Within r2SCAN with semicore states, an O atom (bonded to 3 In and 1 Ga at 1.84 to 2.56 Å) in a-InGaZnO4 (cooling rate 270 K/ps) (defect-free quenched configuration #1) (remark: such values missed their lab check; a learned potential made the glass) is found to have a ¹⁷O quadrupolar coupling constant C_Q of 2.66 MHz.